{"compound": "monoclinic HNaO", "space_group": "#11", "system": "+2% biaxial strain in the (001) plane", "method": "PBEsol", "lowest optical phonon at the zone centre (negative if imaginary) [cm⁻¹]": -384.6, "mean electronic relative permittivity": 2.438, "long-wavelength refractive index (mean over directions)": 1.561, "measured": "unstrained HNaO (orthorhombic, Cmcm): refractive index = 1.457 (at 589 nm, least principal value)"}
{"compound": "ordered Ga0.5Al0.5P", "space_group": "#156", "system": "at 1.5 GPa", "method": "GFN1-xTB (tight binding)", "lowest optical phonon at the zone centre (negative if imaginary) [cm⁻¹]": 80.61}
{"compound": "AsBrMg2", "space_group": "#160", "system": "at 8 GPa", "method": "vdW-DF-cx", "lowest optical phonon at the zone centre (negative if imaginary) [cm⁻¹]": 65.99}
{"compound": "ordered In0.5Ga0.5P", "space_group": "#156", "system": "+5.4% shear strain between [1-100] and [11-20]", "method": "PBEsol", "lowest optical phonon at the zone centre (negative if imaginary) [cm⁻¹]": 59.18}
{"compound": "NbMoN2", "space_group": "Pmm2", "method": "PET-OMat-S (machine-learned potential)", "lowest optical phonon at the zone centre (negative if imaginary) [cm⁻¹]": 189.2}
{"compound": "ordered Si0.5Ge0.25Sn0.25", "space_group": "#156", "system": "-1% biaxial strain in the (0001) plane", "method": "SevenNet-0 (machine-learned potential)", "lowest optical phonon at the zone centre (negative if imaginary) [cm⁻¹]": 75.40}
{"compound": "ordered Sc0.75Al0.25N", "space_group": "#65", "system": "+2% uniaxial strain along [001], other dimensions held", "method": "PBEsol", "lowest optical phonon at the zone centre (negative if imaginary) [cm⁻¹]": 173.5}
{"compound": "Ca2Ge", "space_group": "Fm-3m", "system": "+1.5% biaxial strain in the (001) plane", "method": "PBE", "lowest optical phonon at the zone centre (negative if imaginary) [cm⁻¹]": 147.0}
{"compound": "AlFeLa2O6", "space_group": "#148", "method": "PET-OMat-S (machine-learned potential)", "lowest optical phonon at the zone centre (negative if imaginary) [cm⁻¹]": 42.78}
{"compound": "Cu2O", "space_group": "Pn-3m", "method": "PBE+D4", "lowest optical phonon at the zone centre (negative if imaginary) [cm⁻¹]": 65.72}
{"compound": "Ni2Si", "space_group": "#225", "method": "r2SCAN", "lowest optical phonon at the zone centre (negative if imaginary) [cm⁻¹]": 250.0}
{"compound": "S5Ta2", "space_group": "#65", "method": "MACE-MPA-0 (machine-learned potential)", "lowest optical phonon at the zone centre (negative if imaginary) [cm⁻¹]": -116.8}
{"compound": "2H-AlP", "system": "at 1 GPa", "method": "PBE+D3", "lowest optical phonon at the zone centre (negative if imaginary) [cm⁻¹]": 99.66, "mean electronic relative permittivity": 8.149, "measured": "AlP (cubic, F-43m) at ambient pressure: electronic permittivity = 7.4"}
{"compound": "Na2CO3", "space_group": "C2/m", "system": "+2% biaxial strain in the (010) plane", "method": "PBE", "lowest optical phonon at the zone centre (negative if imaginary) [cm⁻¹]": -90.19, "mean electronic relative permittivity": 2.304, "long-wavelength refractive index (mean over directions)": 1.518, "measured": "unstrained Na2CO3 (C2/m): refractive index = 1.535 (powder)"}
{"compound": "2H-AlCuO2", "system": "-3.6% biaxial strain in the (0001) plane", "method": "r2SCAN", "lowest optical phonon at the zone centre (negative if imaginary) [cm⁻¹]": 77.77}
{"compound": "IrPdSi2", "space_group": "#25", "method": "PBE", "lowest optical phonon at the zone centre (negative if imaginary) [cm⁻¹]": 108.3}
{"compound": "As3B3GaSb", "space_group": "#25", "method": "PBEsol", "lowest optical phonon at the zone centre (negative if imaginary) [cm⁻¹]": 81.98}
{"compound": "VTiSi", "space_group": "F-43m", "method": "PBEsol", "lowest optical phonon at the zone centre (negative if imaginary) [cm⁻¹]": 176.0}
{"compound": "Ca3SeTe2", "space_group": "#187", "method": "rev-vdW-DF2", "lowest optical phonon at the zone centre (negative if imaginary) [cm⁻¹]": 59.08}
{"compound": "CuPt-ordered InGaSb2", "space_group": "R3m", "method": "r2SCAN", "lowest optical phonon at the zone centre (negative if imaginary) [cm⁻¹]": 38.67}
{"compound": "CGeSnTi", "space_group": "#156", "method": "MACE-MPA-0 (machine-learned potential)", "remark": "doubtful: it relaxed to a cell whose proportions differ from the given one's by over 8%", "lowest optical phonon at the zone centre (negative if imaginary) [cm⁻¹]": 50.76}
{"compound": "AlCoMnSi", "space_group": "#216", "method": "PET-OMat-S (machine-learned potential)", "lowest optical phonon at the zone centre (negative if imaginary) [cm⁻¹]": 240.0}
{"compound": "AsBiK4Zn", "space_group": "#160", "system": "+0.5% biaxial strain in the (10-10) plane", "method": "PET-OMAD-S (machine-learned potential)", "lowest optical phonon at the zone centre (negative if imaginary) [cm⁻¹]": 22.23}
{"compound": "CdK2O6Se2", "space_group": "#166", "system": "+0.5% biaxial strain in the (0001) plane", "method": "PBE", "lowest optical phonon at the zone centre (negative if imaginary) [cm⁻¹]": -53.21, "mean electronic relative permittivity": 3.147, "long-wavelength refractive index (mean over directions)": 1.774, "birefringence (extraordinary less ordinary index)": -0.219}